{"formula": "BaTeBr₆", "sg": "#12", "xc": "WC", "remark": "without LO-TO splitting", "highest-frequency Γ mode without LO–TO splitting [1/cm]": 199}
{"formula": "arsenic triselenide", "case": "freestanding sheet, biaxially strained in plane by +2.4%", "xc": "MACE-MPA-0 (machine-learned potential)", "remark": "without LO-TO splitting", "highest-frequency Γ mode without LO–TO splitting [1/cm]": 255}
{"formula": "Be₂Sn₂P₃Bi", "sg": "#5", "xc": "vdW-DF2", "remark": "without LO-TO splitting", "highest-frequency Γ mode without LO–TO splitting [1/cm]": 486}
{"formula": "ScHI₂", "sg": "#160", "xc": "r2SCAN+D3(BJ)", "remark": "without LO-TO splitting", "highest-frequency Γ mode without LO–TO splitting [1/cm]": 901}
{"formula": "Sn₂N₂Se", "sg": "#194", "xc": "GGA-PBEsol", "remark": "without LO-TO splitting", "highest-frequency Γ mode without LO–TO splitting [1/cm]": 544}
{"formula": "Pd₄Zr₃Sb₄", "sg": "#121", "xc": "PET-MAD-S 1.6 (machine-learned potential)", "remark": "without LO-TO splitting", "highest-frequency Γ mode without LO–TO splitting [1/cm]": 209}
{"formula": "RhTa", "sg": "#221", "xc": "PET-OMat-S (machine-learned potential)", "remark": "without LO-TO splitting", "highest-frequency Γ mode without LO–TO splitting [1/cm]": 86}
{"formula": "Hf₆Sb₂As", "sg": "#189", "xc": "PET-OMat-S (machine-learned potential)", "remark": "without LO-TO splitting", "highest-frequency Γ mode without LO–TO splitting [1/cm]": 260}
{"formula": "NbTl₃O₄", "sg": "#121", "xc": "BEEF-vdW", "remark": "without LO-TO splitting", "highest-frequency Γ mode without LO–TO splitting [1/cm]": 764}
{"formula": "LaCsSi₂O₆", "sg": "#123", "xc": "SevenNet-0 (machine-learned potential)", "remark": "without LO-TO splitting", "highest-frequency Γ mode without LO–TO splitting [1/cm]": 636}
{"formula": "Sr3Mn2O5", "sg": "Immm", "xc": "MACE-MPA-0 (machine-learned potential)", "remark": "without LO-TO splitting", "highest-frequency Γ mode without LO–TO splitting [1/cm]": 469}
{"formula": "Mg₂Ca₃Ge₄", "sg": "#12", "xc": "SevenNet-0 (machine-learned potential)", "remark": "without LO-TO splitting", "highest-frequency Γ mode without LO–TO splitting [1/cm]": 254}
{"formula": "Ti6Ge2Pt", "sg": "P-62m", "xc": "PET-MAD-S 1.6 (machine-learned potential)", "remark": "without LO-TO splitting", "highest-frequency Γ mode without LO–TO splitting [1/cm]": 307}
{"formula": "Mo₆BaKSe₆", "sg": "#174", "xc": "PET-OMAD-S (machine-learned potential)", "remark": "without LO-TO splitting", "highest-frequency Γ mode without LO–TO splitting [1/cm]": 275}
{"formula": "ordered HfS₁.₅Se₀.₅", "sg": "#8", "xc": "rVV10", "remark": "without LO-TO splitting", "highest-frequency Γ mode without LO–TO splitting [1/cm]": 356}
{"formula": "Zr₂SrBaO₆", "sg": "#160", "xc": "r²SCAN", "remark": "without LO-TO splitting", "highest-frequency Γ mode without LO–TO splitting [1/cm]": 828}